Calculated properties

Task: estimate the r²SCAN+D3(BJ) result for Ag1 Au1 N4 Te2 [P-1] (+0.75% uniaxial strain parallel to [010]) (remark: without LO-TO splitting).
Answer: highest-frequency Γ mode without LO–TO splitting 2399 cm-1

Task: estimate the DFT-PBEsol result for Cl1 Cs1 F2 [C2/m].
Answer: B0 11 GPa

Task: estimate the DFT (r2SCAN) result for Co2 Fe1 N1 Pd1 [P4/mmm].
Answer: formation energy from the elements -0.1 eV per atom

Task: estimate the DFT (LDA) result for In2BiSb3Te2 [P1] (remark: doubtful: it includes the strain energy of another functional's geometry).
Answer: ΔE_mix vs. P-1 InSb₂Te and P-1 InBi₂Te -5.304 meV/atom

Task: estimate the MACE-MPA-0+D3(BJ) (machine-learned potential) result for Pt1 S3 Se1 Sn1 [Cm].
Answer: lowest Γ-point phonon frequency excluding acoustic modes (imaginary reported as negative) 88.66 cm-1

Task: estimate the DFT-PBEsol result for Fe1 Nb1 Pd1 Pt1 [I-4m2] (at the lattice parameters of VFePtPd) (remark: without LO-TO splitting).
Answer: highest-frequency Γ mode without LO–TO splitting 229 cm-1

Task: estimate the DFT (LDA) result for Sc5AgSe8 [F-43m].
Answer: formation energy from the elements -1.5 eV per atom

Task: estimate the SevenNet-0 (machine-learned potential) result for B2 Ca1 Pt6 [P6/mmm].
Answer: mean atomic volume 17 Å^3/atom

Q: What does HSE06+D3(BJ) give for Br6 Mg1 Th1 [C2/m]?
A: The B0 is 21 GPa.

Task: estimate the SOGGA result for Ag3 Al4 Zn5 [Cm].
Answer: formation energy from the elements 0.0 eV per atom

Q: What does DFT-PBEsol give for Al2 Pt1 Ru2 Ti1 [Cmmm]?
A: The mean atomic volume is 14 Å^3/atom.

Q: What does DFT (r2SCAN) give for Ir1 Rh2 V3 [C2/m]?
A: The mean atomic volume is 13 Å^3/atom.

Task: estimate the DFT-PBEsol result for Fe2 In3 Mn1 [Cmmm].
Answer: longitudinal sound speed in the polycrystalline material 4.460 km/s, vt (polycrystal) 2.340 km/s and ΘD (elastic) 309.1 K

Task: estimate the hybrid DFT (HSE06) result for Cs2SeI4 [I4/mmm] (-1.5% biaxial strain in the (001) plane).
Answer: calculated band gap 2.3 eV

Task: estimate the DFT (LDA) result for SrMg4S5 [C2/m].
Answer: calculated band gap 2.9 eV

Task: estimate the hybrid DFT (HSE06) result for SnSi6C [Cm].
Answer: calculated band gap 0.0 eV

Q: What does SG4 give for Ge2 Mo1 Ta1 V2 [P4mm]?
A: The mean density of states in a window of roughly ±0.2 eV centred on EF is 0.750 states/eV per atom.

Task: estimate the GFN1-xTB (tight binding) result for Ge12 Si3 Sn1 [P3m1].
Answer: stiffness matrix element C44 25.45 GPa, ν (Hill average) 0.306, Vickers hardness predicted by an empirical model 4.363 GPa, longitudinal sound speed in the polycrystalline material 4.749 km/s, vt (polycrystal) 2.509 km/s and ΘD (elastic) 288.3 K

Q: What does HSEsol give for Cu1 Ge1 P1 S1 [R3m]?
A: The mean atomic volume is 18 Å^3/atom.

Q: What does SevenNet-0 (machine-learned potential) give for C1 Ge2 Sn3 [I-4m2] (remark: doubtful: it relaxed to a cell whose proportions differ from the given one's by over 8%; without LO-TO splitting)?
A: The highest-frequency Γ mode without LO–TO splitting is 446 cm-1.

Task: estimate the PET-OMAD-S (machine-learned potential) result for Cd1 S3 Te2 Zn4 [R3m].
Answer: formation energy from the elements -0.6 eV per atom

Q: What does DFT-PBEsol give for Al1 V2 [Cmcm] (biaxially strained by +3% in the (010) plane)?
A: The lowest Γ-point phonon frequency excluding acoustic modes (imaginary reported as negative) is 128.6 cm-1.

Q: What does DFT-PBEsol give for O6 Ra2 Sb1 Y1 [Fm-3m]?
A: The lowest Γ-point phonon frequency excluding acoustic modes (imaginary reported as negative) is 86.65 cm-1, the one-third of the trace of the high-frequency dielectric tensor is 4.431, the orientationally averaged refractive index in the long-wavelength limit is 2.105 and the optical birefringence (extraordinary minus ordinary) is 0.000.

Q: What does DFT-PBEsol give for GaIn3As3Sb [Cm]?
A: The shear modulus (VRH average) is 27.43 GPa, the Hill Young's modulus EH is 70.47 GPa, the ν (Hill average) is 0.285, the Vickers hardness predicted by an empirical model is 4.142 GPa, the longitudinal sound speed in the polycrystalline material is 4.036 km/s and the vt (polycrystal) is 2.215 km/s.